Mo3Cr(110) surface (space group No. 123), thickness t = 6.5 Å | vdW-DF3-opt2 (remark: doubtful) | DOS near E_F (about ±0.2 eV): 0.945 states/eV per atom
ScCoGe(10-10) surface (space group No. 189), thickness t = 5.5 Å | DFT-PBEsol | DOS near E_F (about ±0.2 eV): 0.956 states/eV per atom | spin polarisation near the Fermi level: -12.93 % | max. atomic spin moment m_s: 0.749 μ_B
Co2PtNi8(100) surface (space group No. 12), thickness t = 12.3 Å | BEEF-vdW | DOS near E_F (about ±0.2 eV): 1.380 states/eV per atom | spin polarisation near the Fermi level: -76.18 % | max. atomic spin moment m_s: 2.010 μ_B
V2Mo13(110) surface (space group No. 2), thickness t = 8.3 Å | DFT-PBEsol | DOS near E_F (about ±0.2 eV): 0.887 states/eV per atom